{"formula": "monoclinic SrAgF4", "sg": "C2/m, no. 12", "xc": "r²SCAN", "mean phonon frequency (Ag) [cm-1]": 142, "mean phonon frequency (Sr) [cm-1]": 144, "mean phonon frequency (F) [cm-1]": 258}
{"formula": "orthorhombic ZnTa2O6", "sg": "Imm2, no. 44", "case": "300 K", "xc": "r²SCAN", "cubic forces at classical thermal displacements percent of harmonic": 14, "four phonon percent of heat carrying phonons scattering": 10, "tunnelling percent of conductivity": 11}
{"formula": "tetragonal NaAuF4", "sg": "I4/mcm, no. 140", "case": "300 K", "xc": "r²SCAN", "lattice thermal conductivity within one 100 nm grain (a) [W/(m K)]": 1.3, "lattice thermal conductivity within one 100 nm grain (b) [W/(m K)]": 1.3, "lattice thermal conductivity within one 100 nm grain (c) [W/(m K)]": 1.4}
{"formula": "monoclinic Cu2GeS3", "sg": "Cc", "case": "holes", "xc": "HSE06 with spin–orbit coupling", "Seebeck coefficient at 300 K (doping 1e+18 per cm³) [μV/K]": 526, "Seebeck coefficient at 300 K (doping 1e+19 per cm³) [μV/K]": 331, "Seebeck coefficient at 300 K (doping 1e+20 per cm³) [μV/K]": 159, "Seebeck coefficient at 300 K (doping 1e+21 per cm³) [μV/K]": 64}
{"formula": "arupite (Ni3(PO4)2·8H2O)", "case": "300 K", "xc": "r2SCAN+U+rVV10", "frequency below which heat is carried in 100 nm grains (50%) [cm-1]": 84, "frequency below which heat is carried in 100 nm grains (90%) [cm-1]": 172}
{"formula": "tetragonal Y2Ti2O5S2", "sg": "I4/mmm, no. 139", "xc": "r²SCAN", "mean phonon frequency (Y) [cm-1]": 165, "mean phonon frequency (Ti) [cm-1]": 316, "mean phonon frequency (O) [cm-1]": 407, "mean phonon frequency (S) [cm-1]": 249}
{"formula": "orthorhombic Ca2ZnP2", "sg": "Cmc21, no. 36", "xc": "r²SCAN", "formation energy [eV per atom]": -1.16}
{"formula": "orthorhombic SrV2O5", "sg": "Pmmn, no. 59", "xc": "r2SCAN+U", "isochoric specific heat at 298 K [J/(g K)]": 0.551}